Formula, Case, Functional, Remark, Electron-impact TICS at 50 eV [Å²], Electron-impact TICS at 70 eV [Å²], Electron-impact TICS at 100 eV [Å²], Electron-impact TICS at 200 eV [Å²], Electron-impact TICS at 500 eV [Å²], Electron-impact TICS at 1000 eV [Å²]
gaseous RuCp2, name: bis(cyclopentadienyl)ruthenium, binary-encounter-Bethe (BEB) theory on Hartree-Fock orbitals with an ωB97M-V threshold, not checked against measurements; Hartree-Fock's electronic state may differ from DFT's, 27.0, 28.2, 27.4, 21.7, 12.7, 7.72
gaseous RuH(PF3)2, name: hydridobis(trifluorophosphine)ruthenium, binary-encounter-Bethe (BEB) theory on Hartree-Fock orbitals with an ωB97M-V threshold, not checked against measurements; Hartree-Fock's electronic state may differ from DFT's, 12.8, 14.7, 15.4, 13.7, 8.89, 5.62
gaseous ZnCp2, name: bis(cyclopentadienyl)zinc, binary-encounter-Bethe (BEB) theory on Hartree-Fock orbitals with an ωB97M-V threshold, not checked against measurements, 23.1, 24.4, 23.8, 19.1, 11.5, 7.09
gaseous InH2(NH3), name: amminedihydridoindium, binary-encounter-Bethe (BEB) theory on Hartree-Fock orbitals with an ωB97M-V threshold, not checked against measurements, 8.27, 8.51, 8.16, 6.50, 3.92, 2.42
gaseous Bi(vinyl), name: vinylbismuth, binary-encounter-Bethe (BEB) theory on Hartree-Fock orbitals with an ωB97M-V threshold, not checked against measurements, 10.1, 10.0, 9.26, 6.85, 3.82, 2.27
gaseous SiMe2(OSiH3), name: dimethyl(siloxo)silicon, binary-encounter-Bethe (BEB) theory on Hartree-Fock orbitals with an ωB97M-V threshold, not checked against measurements, 13.5, 14.2, 13.7, 10.7, 6.19, 3.73
gaseous YI2, name: yttrium diiodide, binary-encounter-Bethe (BEB) theory on Hartree-Fock orbitals with an ωB97M-V threshold, not checked against measurements; Hartree-Fock's electronic state may differ from DFT's, 15.7, 15.2, 13.8, 9.98, 5.47, 3.23
gaseous Y(iPr-fmd)2, "name: bis(N,N'-diisopropylformamidinato)yttrium", binary-encounter-Bethe (BEB) theory on Hartree-Fock orbitals with an ωB97M-V threshold, not checked against measurements; Hartree-Fock's electronic state may differ from DFT's, 44.9, 47.6, 46.4, 36.9, 21.6, 13.1
gaseous GaMe2(NC4H8), name: dimethyl(pyrrolidino)gallium, binary-encounter-Bethe (BEB) theory on Hartree-Fock orbitals with an ωB97M-V threshold, not checked against measurements, 19.8, 21.1, 20.6, 16.5, 9.89, 6.08
gaseous AlH(OSiMe3), name: hydrido(trimethylsiloxo)aluminium, binary-encounter-Bethe (BEB) theory on Hartree-Fock orbitals with an ωB97M-V threshold, not checked against measurements, 15.7, 16.4, 15.8, 12.3, 7.12, 4.29
gaseous Mo(CO)4(N2), name: tetracarbonyl(dinitrogen)molybdenum, binary-encounter-Bethe (BEB) theory on Hartree-Fock orbitals with an ωB97M-V threshold, not checked against measurements; its ionization threshold is unsure; Hartree-Fock's electronic state may differ from DFT's, 16.3, 18.1, 18.3, 15.5, 9.59, 5.95
gaseous TaEtCl, name: chloro(ethyl)tantalum, binary-encounter-Bethe (BEB) theory on Hartree-Fock orbitals with an ωB97M-V threshold, not checked against measurements; Hartree-Fock's electronic state may differ from DFT's; a ground state's spin is unsure, 13.5, 13.9, 13.3, 10.3, 5.93, 3.57
gaseous MoCp2(OH)2, name: bis(cyclopentadienyl)dihydroxomolybdenum, binary-encounter-Bethe (BEB) theory on Hartree-Fock orbitals with an ωB97M-V threshold, not checked against measurements; Hartree-Fock's electronic state may differ from DFT's, 28.1, 30.1, 29.6, 23.9, 14.2, 8.68
gaseous Mo(NH3), name: amminemolybdenum, binary-encounter-Bethe (BEB) theory on Hartree-Fock orbitals with an ωB97M-V threshold, not checked against measurements; Hartree-Fock's electronic state may differ from DFT's; a ground state's spin is unsure, 10.3, 10.3, 9.67, 7.43, 4.30, 2.59
gaseous WCp(NO), name: (cyclopentadienyl)(nitrosyl)tungsten, binary-encounter-Bethe (BEB) theory on Hartree-Fock orbitals with an ωB97M-V threshold, not checked against measurements; its ionization threshold is unsure; Hartree-Fock's electronic state may differ from DFT's; a ground state's spin is unsure; spin-contaminated, 17.0, 18.1, 17.8, 14.4, 8.57, 5.23
gaseous Co(EtCp), name: (ethylcyclopentadienyl)cobalt, binary-encounter-Bethe (BEB) theory on Hartree-Fock orbitals with an ωB97M-V threshold, not checked against measurements; Hartree-Fock's electronic state may differ from DFT's, 17.0, 18.1, 17.8, 14.5, 8.81, 5.44
gaseous BH(NH3), name: amminehydridoboron, binary-encounter-Bethe (BEB) theory on Hartree-Fock orbitals with an ωB97M-V threshold, not checked against measurements; a ground state's spin is unsure, 6.72, 6.70, 6.24, 4.69, 2.66, 1.59
gaseous Mn(OH), name: hydroxomanganese, binary-encounter-Bethe (BEB) theory on Hartree-Fock orbitals with an ωB97M-V threshold, not checked against measurements; Hartree-Fock's electronic state may differ from DFT's, 5.26, 5.52, 5.47, 4.63, 2.95, 1.86
gaseous Rh(dmae), name: (2-dimethylaminoethoxo)rhodium, binary-encounter-Bethe (BEB) theory on Hartree-Fock orbitals with an ωB97M-V threshold, not checked against measurements; Hartree-Fock's electronic state may differ from DFT's; a ground state's spin is unsure; spin-contaminated, 19.3, 20.7, 20.5, 16.7, 10.1, 6.16
gaseous Zn(EtCp), name: (ethylcyclopentadienyl)zinc, binary-encounter-Bethe (BEB) theory on Hartree-Fock orbitals with an ωB97M-V threshold, not checked against measurements, 17.9, 18.8, 18.3, 14.7, 8.91, 5.51
gaseous Ti(NH3), name: amminetitanium, binary-encounter-Bethe (BEB) theory on Hartree-Fock orbitals with an ωB97M-V threshold, not checked against measurements; Hartree-Fock's electronic state may differ from DFT's, 9.68, 9.20, 8.35, 6.20, 3.55, 2.14
gaseous Au(PF3), name: (trifluorophosphine)gold, binary-encounter-Bethe (BEB) theory on Hartree-Fock orbitals with an ωB97M-V threshold, not checked against measurements; Hartree-Fock's electronic state may differ from DFT's, 9.20, 10.2, 10.5, 9.11, 5.82, 3.66
gaseous La(iPrCp), name: (isopropylcyclopentadienyl)lanthanum, binary-encounter-Bethe (BEB) theory on Hartree-Fock orbitals with an ωB97M-V threshold, not checked against measurements; its ionization threshold is unsure; Hartree-Fock's electronic state may differ from DFT's; a ground state's spin is unsure; spin-contaminated, 25.7, 26.1, 24.6, 18.9, 10.8, 6.49
gaseous Hf(OEt)2, name: diethoxohafnium, binary-encounter-Bethe (BEB) theory on Hartree-Fock orbitals with an ωB97M-V threshold, not checked against measurements; Hartree-Fock's electronic state may differ from DFT's, 17.5, 18.5, 18.0, 14.4, 8.55, 5.21